Calculated properties

When orthorhombic IrNi (Pmmn) is calculated with r2SCAN meta-GGA, the a-axis lattice constant is 2.662 Å, the lattice constant b is 4.289 Å, the unit cell dimension c is 4.412 Å, the density is 16.55 g/cm³, the average nearest-neighbor distance is 2.552 Å and the mean interatomic distance between nickel and its 12 nearest neighbouring atoms is 2.609 Å.
We ran r2SCAN meta-GGA on hexagonal Ca3Sb2P (P63) and found that its volume is 30 Å3/atom.
When a Zr-on-Nb substitution (ZrNb) (site 2 of 2) in tetragonal ordered Ta0.5Nb2.5Ir (P-4m2) (on 1 of 20 sublattice sites) is calculated with HSE06 hybrid DFT, the ΔE_sub is 0.1 eV.
We ran r2SCAN meta-GGA on P substituting for Si (site 1 of 2) in NbMoSi2C4 (P3m1) (1 in 8) and found that its N(E) within ~0.4 eV of EF is 0.429 states/eV per atom.